[DFT-r2SCAN] SrLaSc3RuSn2 (Pnma), interstitial N: N binding energy (one added atom) = 2.65 eV, excess volume of the cell with one added N atom over the pristine cell = 5.8 Å³, net cell magnetic moment change ΔM for one added N atom = 0.00 μB
[DFT-r2SCAN] Al1 La1 Mg1 Pd2 (#129), N interstitial: N binding energy (one added atom) = 1.10 eV, excess volume of the cell with one added N atom over the pristine cell = 2.2 Å³, net cell magnetic moment change ΔM for one added N atom = 0.00 μB
[DFT-r2SCAN] Ga5 Sn4 Ti15 (#63), N interstitial: N binding energy (one added atom) = 3.97 eV, excess volume of the cell with one added N atom over the pristine cell = -3.4 Å³, net cell magnetic moment change ΔM for one added N atom = 0.06 μB